DFT results

Within GGA-PBEsol, a (001)-oriented surface of Ti2Ir2PtZn (C2/m) is found to have a surface energy γ of 2.4 J m⁻². A (110)-oriented surface of tetragonal rutile vanadium(IV) oxide was studied in r²SCAN, where its surface energy γ equals 0.3 J m⁻². Within GGA-PBEsol, a (20-21)-oriented surface of Zr3Os3SiP2 (P-62m) is found to have a surface energy γ of 2.3 J m⁻². As measured, SiC (hexagonal, P63mc) has a mean surface energy of 3 J/m². A (111)-oriented surface of 3C-carborundum (F-43m) was studied in r²SCAN (remark: may be polar), where its surface energy γ equals 4.2 J m⁻². Within r2SCAN+rVV10, a (105)-oriented surface of CaMgCl4 (I4_1/a) is found to have a surface energy γ of 0.4 J m⁻². Within r²SCAN, a (013)-oriented surface of HfFeCo (Imma) is found to have a surface energy γ of 2.5 J m⁻². A (110)-oriented surface of CsRbC2O4 (Pmc2_1) was studied in r2SCAN+rVV10, where its surface energy γ equals 0.3 J m⁻². A (001)-oriented surface of Pa2GeO6 (P2_1/m) was studied in r2SCAN+rVV10, where its surface energy γ equals 0.4 J m⁻². Within r²SCAN, a (31-1)-oriented surface of IrSiTe (P2_1/c) is found to have a surface energy γ of 1.1 J m⁻². Within r²SCAN, a (100)-oriented surface of gadolinium gallium garnet (GGG) is found to have a surface energy γ of 1.5 J m⁻². A (110)-oriented surface of CsAlTe2 (I-42d) was studied in r2SCAN+rVV10, where its surface energy γ equals 0.3 J m⁻². Within r²SCAN, a (001)-oriented surface of Zr8C5O4 (P2_1/m) is found to have a surface energy γ of 0.3 J m⁻². The (11-20) surface of CaNi4B (P6/mmm) (no spin) was studied in GGA-PBEsol, where its surface energy γ equals 2.1 J m⁻². Within r²SCAN, a (110)-oriented surface of AgTaF6 (silver hexafluorotantalate) (P4_2/mcm) is found to have a surface energy γ of 0.2 J m⁻². The (010) surface of GdSc22AlTe12S24 (Pmm2) was studied in r2SCAN+rVV10, where its surface energy γ equals 0.5 J m⁻². A (001)-oriented surface of Ru3Pt2 (P4/nmm) was studied in r²SCAN, where its surface energy γ equals 1.8 J m⁻².